Crystal & Method & Remark & Enthalpy of activation at 298 K (one step) [kJ/mol] \\
\hline
gas-phase reaction SiMe3(OMe) → SiHMe3 + HCHO & r2SCAN-D4//PBE0-D3(BJ) & not checked against measurements & 296.1 \\